1. Gd-doped wurtzite AlN with Gd on 8.33% of cation sites, (0001) film, ε_xx = ε_yy = -2%, single SQS cell (Al44Gd4N48): GGA-PBEsol (remark: not checked against measurements) √(C_33^D/ρ) 9.60 km/s
2. AlN (wurtzite), B content 16.7% of all cation sites, adjacent basal planes filled in turn by B, no external stress, supercell composition Al40B8N48: HSE √(C_33^D/ρ) 11.53 km/s
3. Ca-Si co-doped wurtzite GaN with 12.5% Ca and 12.5% Si on the cation sites, 0 GPa, Ga36Ca6Si6N48 quasirandom supercell, single configuration: r2SCAN+rVV10 (remark: not checked against measurements) √(C_33^D/ρ) 7.85 km/s
4. Ca-Sn co-doped wurtzite GaN with 8.33% Ca and 8.33% Sn on the cation sites, 0 GPa, Ga40Ca4Sn4N48 quasirandom supercell, single configuration: r2SCAN+rVV10 (remark: not checked against measurements) √(C_33^D/ρ) 7.46 km/s
5. wurtzite-type ZnO containing Al at 8.33% of cation sites and charge-balancing cation vacancies at 4.17% of cation sites, 0 GPa, Zn42Al4O48 quasirandom supercell, single configuration: r2SCAN+rVV10 (remark: not checked against measurements) √(C_33^D/ρ) 6.37 km/s
6. Be-Ge co-doped wurtzite AlN with 25% Be and 25% Ge on the cation sites, 0 GPa, Al24Be12Ge12N48 quasirandom supercell, single configuration: r2SCAN+rVV10 √(C_33^D/ρ) 10.13 km/s
7. Ca-Si co-doped wurtzite AlN with 16.7% Ca and 16.7% Si on the cation sites, (0001) film, ε_xx = ε_yy = -3%, single SQS cell (Al32Ca8Si8N48): GGA-PBEsol (remark: not checked against measurements) √(C_33^D/ρ) 9.97 km/s
8. Mg-Ta co-doped wurtzite AlN with 4.17% Mg and 2.08% Ta on the cation sites, 0 GPa, Al45Mg2TaN48 quasirandom supercell, single configuration: DFT-LDA √(C_33^D/ρ) 10.29 km/s
9. anion-substituted WZ Al0.75Sc0.25N ([As] = 2.08% of anions), 0 GPa, Al36Sc12N47As quasirandom supercell, single configuration: r2SCAN+rVV10 √(C_33^D/ρ) 9.30 km/s
10. wurtzite Al0.67Sc0.33N with Y on 8.33% of the cation sites, (0001) film at +3% biaxial strain, one quasi-random Al28Sc16Y4N48 cell: r2SCAN+rVV10 (remark: not checked against measurements) √(C_33^D/ρ) 7.95 km/s
11. Sr-Hf co-doped wurtzite AlN with 25% Sr and 25% Hf on the cation sites, 0 GPa, Al24Sr12Hf12N48 quasirandom supercell, single configuration: HSE √(C_33^D/ρ) 5.60 km/s
12. Ca-Si co-doped wurtzite AlN with 8.33% Ca and 8.33% Si on the cation sites, 0 GPa, Al40Ca4Si4N48 quasirandom supercell, single configuration: GGA-PBEsol √(C_33^D/ρ) 10.16 km/s
13. wurtzite GaN with Sr on 25% of the cation sites and Ge on 25% of the cation sites, stress-free, one quasi-random Ga24Sr12Ge12N48 cell: r²SCAN (remark: not checked against measurements; the gap is narrow, which makes responses unsure) √(C_33^D/ρ) 6.46 km/s
14. Ca-Ti co-doped wurtzite AlN with 16.7% Ca and 16.7% Ti on the cation sites, (0001) film, ε_xx = ε_yy = -2%, single SQS cell (Al32Ca8Ti8N48): r2SCAN+rVV10 (remark: not checked against measurements) √(C_33^D/ρ) 9.31 km/s
15. Fe-doped wurtzite GaN with Fe on 25% of cation sites, 0 GPa, Ga36Fe12N48 quasirandom supercell, single configuration: HSE (remark: not checked against measurements; an electronic state is unsure) √(C_33^D/ρ) 7.90 km/s
16. Sr-Zr co-doped wurtzite GaN with 4.17% Sr and 4.17% Zr on the cation sites, 0 GPa, Ga44Sr2Zr2N48 quasirandom supercell, single configuration: DFT-LDA (remark: not checked against measurements) √(C_33^D/ρ) 7.53 km/s
17. La-doped wurtzite Al0.75Sc0.25N with La on 8.33% of cation sites, (0001) film, ε_xx = ε_yy = -3%, single SQS cell (Al32Sc12La4N48): GGA-PBEsol (remark: not checked against measurements) √(C_33^D/ρ) 8.42 km/s
18. wurtzite AlN with Zn on 12.5% of the cation sites and Si on 12.5% of the cation sites, stress-free, one quasi-random Al36Zn6Si6N48 cell: DFT-LDA √(C_33^D/ρ) 10.31 km/s
19. Mg-Nb co-doped wurtzite GaN with 33.3% Mg and 16.7% Nb on the cation sites, 0 GPa, Ga24Mg16Nb8N48 quasirandom supercell, single configuration: DFT-LDA (remark: not checked against measurements) √(C_33^D/ρ) 6.66 km/s
20. La-doped wurtzite Al0.67Sc0.33N with La on 16.7% of cation sites, (0001) film, ε_xx = ε_yy = 0%, single SQS cell (Al24Sc16La8N48): r2SCAN+rVV10 (remark: not checked against measurements) √(C_33^D/ρ) 7.38 km/s
21. Zn-doped wurtzite BeO with Zn on 41.7% of cation sites, 0 GPa, Be28Zn20O48 quasirandom supercell, single configuration: DFT-LDA (remark: not checked against measurements) √(C_33^D/ρ) 8.66 km/s
22. hexagonal wurtzite GaN containing scandium on 33.3% of cation sites, arranged as whole columns along [0001], no external stress, supercell composition Ga32Sc16N48: r2SCAN+rVV10 (remark: not checked against measurements) √(C_33^D/ρ) 7.33 km/s
23. Ga-doped wurtzite Al0.75Sc0.25N with Ga on 8.33% of cation sites, (0001) film, ε_xx = ε_yy = -2%, single SQS cell (Al32Sc12Ga4N48): GGA-PBEsol (remark: not checked against measurements) √(C_33^D/ρ) 9.19 km/s
24. wurtzite Al0.67Sc0.33N with La on 16.7% of the cation sites, stress-free, one quasi-random Al24Sc16La8N48 cell: DFT-LDA √(C_33^D/ρ) 7.17 km/s